Computed values

According to r²SCAN, PtAuSbO6 (space group C2/c) has an electron mass 26° off the [101] direction of 0.32 m0, a b-axis electron effective mass of 0.86 m0 and an electron mass 5° off the [10−1] direction of 3.1 m0.
According to HSE, Ca on La's site next to N on O's site in rhombohedral LaAlO3 (space group R-3c) (remark: Ca_La–N_O(+5) may not be converged) has a trap level Et − Ev (5+/4+) of 0.11 eV and a trap depth Ec − Et (5+/4+) of 5.36 eV.
According to r²SCAN+rVV10 with HSE06 band edges, the PdAs₂ (111) [Pa-3]/GeSb₂Te₄ (0001) [R-3m] contact (remark: this method failed a lab check: a barrier's change between two metals on one substrate) has an electron Schottky barrier of -0.09 eV and a hole Schottky barrier of 0.21 eV.
According to r²SCAN, HfCuAu₂ (space group Pmmn) has a principal component of the electric field gradient at the hafnium site of 3.26 ×10²¹ V/m², an asymmetry parameter of the electric field gradient at Hf of 0.21, an absolute value of eQV_zz/h at the hafnium nucleus of 265 MHz and a frequency of the uppermost Hf NQR line of 56.6 MHz.
According to HSE, GaAs (111)B [F-43m] deposited on GaP (111)A [F-43m], coincidence cell 4 (remark: not checked against measurements) has an electron barrier from the substrate into the film of -0.26 eV.
According to r²SCAN with HSE06 band edges, antimony incorporated on the germanium sublattice (SbGe) in HfGe₂O₆ (space group C2/c) (under the most favorable growth conditions for the defect) has a ΔEf(q = +1) with the Fermi energy at the VBM of -1.91 eV, a ΔEf(q = 0) with the Fermi energy at the VBM of 2.08 eV and a ΔEf(q = -1) with the Fermi energy at the VBM of 5.74 eV.
At the r²SCAN+rVV10 level, Li₂BaIrCl₈ (space group P-1) shows a modulus of the Ir atomic spin moment with SO coupling of 0.21 μ_B.
According to r²SCAN, Nb₆MoPt (space group I4/mmm) has a principal component of the electric field gradient at the platinum site of -2.15 ×10²¹ V/m² and an asymmetry parameter of the electric field gradient at Pt of 0.00.